Simulation summary

Ti₃RuOs₂ in P3̄m1, No. 164 | optB88-vdW | mean atomic volume: 14.8 Å^3/atom